Calculated properties

We ran PBEsol on Pt6WTi (P-6m2) and found that its bulk modulus is 289 GPa.